DFT results

| compound | symmetry | functional | result |
|---|---|---|---|
| orthorhombic InAl₂NAs₂ | No. 71 | DFT-PBEsol | density of states N(E) averaged over approximately E_F ± 0.2 eV 0.274 states/eV per atom; G_H 50.49 GPa; VRH Young's modulus 129.0 GPa; Poisson's ratio (Hill) 0.278; longitudinal wave speed c_L in a polycrystal 5.300 km/s; transverse sound velocity v_t of the polycrystalline aggregate 2.941 km/s |
| HfTiC2 | Pmmn | AM05 | density of states N(E) averaged over approximately E_F ± 0.2 eV 0.149 states/eV per atom |
| tetragonal La₂Ru₄ZnGe₃ | No. 115 | HSE12s+SOC | density of states N(E) averaged over approximately E_F ± 0.2 eV 0.337 states/eV per atom |
| tetragonal IrPt | No. 141 | rev-vdW-DF2 | density of states N(E) averaged over approximately E_F ± 0.2 eV 1.218 states/eV per atom; average band velocity magnitude at E_F 4.278 10⁵ m/s |